rhombohedral Y$_{3}$In$_{4}$ (space group R-3), Zn$_{In}$ defect (8-fold site), 1 of 16 replaced by r²SCAN -> density of electronic states g(E) within roughly 0.4 eV on either side of the Fermi level 0.596 states/eV per atom